wurtzite zinc(II) oxide in P63mc, hexagonal, Se-for-O substitution (Se_O), charge +1, spin 1/2, about C1 symmetry, nucleus: Se with 4 Zn at 2.38 to 2.49 Å, part of the defect and with the most spin
functional: hybrid DFT (HSE06)
remark: the isotropic part lacks core polarization; in a test radical the isotropic part was over 25% off the all-electron value
principal ⁷⁷Se hyperfine value (smallest in size): -356 MHz
principal ⁷⁷Se hyperfine value (middle in size): -357 MHz
principal ⁷⁷Se hyperfine value (largest in size): 545 MHz